| Formula | Space group | System | Theory | Remark | Result |
|---|---|---|---|---|---|
| CdK<sub>2</sub>SiTe<sub>4</sub> | - | film, in (100) orientation,, ≈13-Å-thick layer, indices in the ordered crystal's lattice basis | HSE | - | valence band maximum below the vacuum level 5.82 eV |
| orthorhombic Zn<sub>3</sub>Pt | Pmmn | (100) slab, 8.7 Å thick | GGA-PBEsol | - | surface energy γ 1.16 J m-2 |
| tetragonal InZnN | P4/nmm | - | GAM | - | density of electronic states g(E) within roughly 0.4 eV on either side of the Fermi level 0.446 states/eV per atom |
| CuAu I | - | substitutional Ca impurity at the Cu site, 1 out of 16 | HSE12s | - | density of electronic states g(E) within roughly 0.4 eV on either side of the Fermi level 0.245 states/eV per atom |
| La4RhIn | C2/c | (001) surface, 11.2 Å film | HISS | - | density of electronic states g(E) within roughly 0.2 eV on either side of the Fermi level 0.800 states/eV per atom |
| NiCu2Al | I-4m2 | - | HSE | - | computed bandgap energy 0.00 eV |
| monoclinic Cu<sub>2</sub>AgLi<sub>3</sub>P<sub>2</sub>S<sub>8</sub> | C2 | - | SCAN | doubtful: it includes the strain energy of another functional's geometry | energy of mixing ΔE<sub>mix</sub> (reference states: Ag<sub>2</sub>CuPS<sub>4</sub> and Li<sub>2</sub>CuPS<sub>4</sub>, both in space group Aem2) 0.785 meV/atom |
| rhombohedral SnPbSSe | R-3m | (10-10) slab, 4.8 Å thick | GGA-PBEsol | doubtful: a label or description may not fit the structure that was computed | surface energy γ 0.30 J m-2 |
| monoclinic Pb<sub>6</sub>S<sub>5</sub>Te | P2/m | - | HSE | - | cell volume per atom 27.8 Å³/atom |
| monoclinic PtZrSi<sub>2</sub> | P2<sub>1</sub>/m | - | r2SCAN+D3(BJ)-ATM+SOC | - | density of electronic states g(E) within roughly 0.4 eV on either side of the Fermi level 0.226 states/eV per atom |
| hexagonal Al<sub>3</sub>N<sub>2</sub>As | P6<sub>3</sub>mc | neutral interstitial H atom, supercell size: 48 atoms, reference: pure elements | HSE | doubtful: it includes the strain energy of another functional's geometry | formation enthalpy 0.48 eV |
| trigonal MgKSbCl<sub>6</sub> | P312 | (11-20) slab, 10.0 Å thick | SCAN+rVV10 | - | computed bandgap energy 3.56 eV |
| monoclinic Fe<sub>2</sub>ScYCGe<sub>2</sub> | Cm | neutral Fe on the C site, 28 atoms per supercell | r²SCAN | - | average nearest-neighbor outward relaxation at the defect site 0.207 angstrom; maximum host-atom displacement 0.273 angstrom |
| tetragonal Au<sub>3</sub>Pt | P4/mmm | (110) slab, 8.1 Å thick | r2SCAN+rVV10 | doubtful: it includes the strain energy of another functional's geometry | surface energy γ 1.58 J m-2 |
| rhombohedral Al<sub>4</sub>Ni<sub>2</sub>Co | R-3m | - | MACE-MPA-0 (machine-learned potential) | without LO-TO splitting | highest phonon wavenumber at q = 0 (without LO–TO splitting) 342 cm⁻¹ |
| tetragonal Pd<sub>4</sub>P | I4<sub>1</sub>/a | - | v2-sregTM | - | computed bandgap energy 0.00 eV |